RbHS (P21/m) by a calculation of effective masses (r²SCAN on HSE06's structure, without spin-orbit coupling) → hole effective mass in the lightest direction 1.52 mₑ, largest principal effective mass of holes 3.48 mₑ, splitting between the top two valence bands at the VBM 0.05 eV, minimum energy separation to the next conduction band for states near the CBM 0.60 eV, minimum energy spacing between the highest and second-highest valence bands near the band edge 0.01 eV
Hf₄CuGe (I422) by DFT-r2SCAN → magnetic moment 0.1 μB per atom
Ag₂SrSiSe₄ (I222) by DFT-r2SCAN → largest principal effective mass of holes 0.659 mₑ, splitting between the top two valence bands at the VBM 1.74 eV
CuPt₃O₄ (Pmmm) by DFT-r2SCAN → maximum local moment m_max 0.42 Bohr magnetons, spontaneous magnetization 0.09 T, absolute value of the spin polarization at EF 36 %, energy of the lowest non-ferromagnetic order relative to the ferromagnetic state 5 meV per magnetic atom
M'-lutetium orthotantalate by DFT-HSE06 → theoretical smallest direct gap 6.10 eV
B2 RhBe by phonons alone in r²SCAN, at 300 K → r2SCAN electron mean free path at 300 K 9.8 nm
Hf₂SnN₄ (Fd3̄m) by DFT-HSE06 → theoretical smallest direct gap 0.63 eV, density 9.55 g/cm3, formation energy with respect to competing phases 77 meV per atom
CuInTiO₄ (R3m) by DFT-r2SCAN → volume per atom 13 Å^3/atom
LaBi₂S₄Br (C2/m) by DFT-r2SCAN → high-frequency dielectric constant ε∞ 8.75
Na2Li3AuO4 (C2/m) by r²SCAN+rVV10 → formation energy from the elements -1.5 eV atom⁻¹
Li₃Ge (P6₃/mmc) by DFT-r2SCAN → density 2.28 g/cm3, formation energy with respect to competing phases 91 meV per atom, cohesive energy (E_coh) 2.44 eV atom⁻¹, density of states at the Fermi level 0.48 per eV per atom
Zr₄Sb₃ (I4̄3d) by DFT-PBEsol → average linear CTE at 300 K from full quasi-harmonic PBEsol calculations 9.8 10⁻⁶/K, magnitude ratio of negative to positive mode contributions to the CTE at 300 K (PBEsol) 0.0 %, PBEsol thermal expansion mismatch with 8 × 10⁻⁶/K (average linear coefficient from 300 to 1000 K) 1.8 10⁻⁶/K
DyReN₂ (C2/m) by DFT-r2SCAN (remark: 4f moments left out) → magnetic moment 0.0 μB per atom
Li₆NiZn₂Si₃ (Imm2) by DFT-r2SCAN → volume per atom 13 Å^3/atom
LiCdAs (P4/nmm) by DFT-HSE06 → theoretical smallest direct gap 0.63 eV
RhCuH₂ (R3̄m) by DFT-r2SCAN → volume per atom 9 Å^3/atom